V2Ag2C in R-3m by PBEsol => mean atomic volume 13.2 A^3/atom
NaZnSH in R-3m, constrained to the NaZnSeH lattice by r2SCAN (remark: without LO-TO splitting) => highest Γ-point phonon frequency 1612 cm⁻¹
SrPtCuZn in R3m by SG4 => formation energy per atom -0.40 eV/atom
TaNb2 in Cmmm by r2SCAN => D(E) averaged from about 0.2 eV below to about 0.2 eV above EF 1.401 states/eV per atom, directionally averaged bare plasma frequency 7.933 eV, ρ × λ (directional average) 4.722 10⁻¹⁶ Ω m²
Zn4SSe2Te in Cm by PBEsol (remark: doubtful) => orientationally averaged electronic relative permittivity εr,∞ 7.614, mean long-wavelength refractive index 2.759
Sn2HfSiO8 in Imm2 by PET-MAD-S 1.6 (machine-learned potential) => mean atomic volume 11.1 A^3/atom
Ga4SeS3Te2 in Cm by PBEsol => static relative permittivity 9.7
LiScBr4 in P2/m by LDA => calculated bandgap 2.03 eV
ordered BCl1.5I1.5 in P-6 by HSE06+D3 => frequency of the lowest Γ-point optical mode (negative values denote imaginary frequencies) 23.55 cm⁻¹
Cu2ZnHfSe4 in I-4 by PBEsol => electron effective mass 0.52 m_e
Ba3SiSe2S2O in Cm by LDA => mean atomic volume 27.5 A^3/atom
Pt2Si (diplatinum silicide) in I4/mmm by r2SCAN => a 3.944 Å, cell length c 5.957 Å, mass density 14.99 g/cc, mean nearest-neighbor separation 2.471 Å; vs lab value: a = 3.93, c = 5.92 Å (ZrH2 type), density = 16.268 g/cm³ (X-ray)
Ga4SiO4 in I-4 by PBEsol => frequency of the lowest Γ-point optical mode (negative values denote imaginary frequencies) 116.1 cm⁻¹, orientationally averaged electronic relative permittivity εr,∞ 6.010, mean long-wavelength refractive index 2.451
BaPtZnGe2 in I-4m2 by PBEsol => formation energy per atom -0.57 eV/atom
MnNi7 in Fm-3m, biaxial ε∥ = -0.75%, (001) plane by MEAM (force field) => energy relative to the unstrained structure 0.894 meV/atom, direction-averaged in-plane stress σip (positive for tension) -1.745 GPa
Zr3Sc3Ru2Pd4 in I4/mmm, biaxial ε∥ = +0.8%, (110) plane by r2SCAN => a 4.609 Å, cell length c 20.26 Å, mass density 8.000 g/cc, mean nearest-neighbor separation 2.837 Å, minimum first-shell distance around Sc 2.823 Å, longest Sc bond length in the first coordination shell 3.434 Å